First-principles data

At the r2SCAN level, the Fe-Rh-Ir compound FeRh4Ir4 [I4/mmm] shows an interband part of Im ε(ω) at a photon energy of 0.5 eV of 253, an interband part of Im ε(ω) at a photon energy of 0.75 eV of 135, an interband part of Im ε(ω) at a photon energy of 1 eV of 100, an interband part of Im ε(ω) at a photon energy of 1.25 eV of 82, an interband part of Im ε(ω) at a photon energy of 1.5 eV of 58 and an interband part of Im ε(ω) at a photon energy of 2 eV of 38.

According to r2SCAN, VFeB4 (vanadium iron boride) [P6/mmm] has an interband part of Im ε(ω) at a photon energy of 0.5 eV of 69, an interband part of Im ε(ω) at a photon energy of 0.75 eV of 51, an interband part of Im ε(ω) at a photon energy of 1 eV of 46, an interband part of Im ε(ω) at a photon energy of 1.25 eV of 49, an interband part of Im ε(ω) at a photon energy of 1.5 eV of 41 and an interband part of Im ε(ω) at a photon energy of 2 eV of 30.

According to r2SCAN+rVV10, ZrTaS4 (zirconium tantalum sulfide) [C2/m] has an interband part of Im ε(ω) at a photon energy of 0.5 eV of 2.6, an interband part of Im ε(ω) at a photon energy of 0.75 eV of 2.8, an interband part of Im ε(ω) at a photon energy of 1 eV of 0.47, an interband part of Im ε(ω) at a photon energy of 1.25 eV of 0.09, an interband part of Im ε(ω) at a photon energy of 1.5 eV of 0.94 and an interband part of Im ε(ω) at a photon energy of 2 eV of 7.6.

According to r2SCAN, Ga8As7N [F-43m] has an interband part of Im ε(ω) at a photon energy of 0.5 eV of 1.7, an interband part of Im ε(ω) at a photon energy of 0.75 eV of 3.1, an interband part of Im ε(ω) at a photon energy of 1 eV of 1.9, an interband part of Im ε(ω) at a photon energy of 1.25 eV of 1.7, an interband part of Im ε(ω) at a photon energy of 1.5 eV of 2.0 and an interband part of Im ε(ω) at a photon energy of 2 eV of 2.8.